Simulation summary

Within DFT (PBEsol), SrCoO$_{6}$At [P312] is found to have a theoretical gap between filled and empty levels of 0.473 eV. Within r2SCAN meta-GGA, a neutral germanium-site vacancy (V$_{\mathrm{Ge}}$) (site 2 of 3) in BaGe$_{6}$ [P2$_{1}$/m] (28-atom cell, Ba-rich) is found to have a defect formation energy of 0.15 eV. Lanthanum incorporated on the titanium sublattice (La$_{\mathrm{Ti}}$) in titanium trisulfide [P2$_{1}$/m] (1 in 8) was studied in r2SCAN meta-GGA (remark: doubtful: it includes the strain energy of another functional's geometry), where its substitution energy equals -0.34 eV. Within r2SCAN meta-GGA, antimony incorporated on the tellurium sublattice (Sb$_{\mathrm{Te}}$) (next to 4 Hg) in MgCd$_{2}$Hg$_{2}$Te$_{5}$ [F222] (1 in 15) is found to have a lattice constant a of 6.513 Å, a lattice constant b of 6.508 Å, a lattice constant c of 32.98 Å, a mean distance from the doped site to its 4 nearest neighbours of 2.739 Å and a change in volume per atom of -0.279 %.